DFT results

Calculations on LiPtGa2 (space group Fm-3m) with RPBE (remark: not checked against measurements) yield a ballistic conductance per area (across the (001) plane) of 0.665 ×10¹⁵ S/m², a ballistic conductance per area (across the (110) plane) of 0.646 ×10¹⁵ S/m², a ballistic conductance per area (across the (111) plane) of 0.665 ×10¹⁵ S/m² and a ballistic conductance per area (mean over all planes) of 0.658 ×10¹⁵ S/m².
Calculations on full-Heusler SnHfNi₂ (r2SCAN structure) with DFT-r2SCAN yield a ballistic conductance per area (across the (001) plane) of 0.529 ×10¹⁵ S/m², a ballistic conductance per area (across the (110) plane) of 0.545 ×10¹⁵ S/m² and a ballistic conductance per area (across the (111) plane) of 0.571 ×10¹⁵ S/m².
Calculations on Ru₃Y₂Ge₅ (space group #72) (r2SCAN structure, axes c < a < b) with DFT-HSE06 (remark: this method found a gap on its coarse mesh, which may be false) yield a ballistic conductance per area (across the (001) plane) of 0.124 ×10¹⁵ S/m², a ballistic conductance per area (across the (100) plane) of 0.0815 ×10¹⁵ S/m², a ballistic conductance per area (across the (010) plane) of 0.0392 ×10¹⁵ S/m², a ballistic conductance per area (across the (110) plane) of 0.0706 ×10¹⁵ S/m², a ballistic conductance per area (across the (101) plane) of 0.118 ×10¹⁵ S/m² and a ballistic conductance per area (across the (011) plane) of 0.113 ×10¹⁵ S/m².
With DFT-r2SCAN, we obtain for PbZn₅La₂ (space group #63) (r2SCAN structure, axes a < c < b) a ballistic conductance per area (across the (001) plane) of 0.247 ×10¹⁵ S/m², a ballistic conductance per area (across the (100) plane) of 0.378 ×10¹⁵ S/m², a ballistic conductance per area (across the (010) plane) of 0.186 ×10¹⁵ S/m², a ballistic conductance per area (across the (110) plane) of 0.369 ×10¹⁵ S/m², a ballistic conductance per area (across the (101) plane) of 0.358 ×10¹⁵ S/m² and a ballistic conductance per area (across the (011) plane) of 0.236 ×10¹⁵ S/m².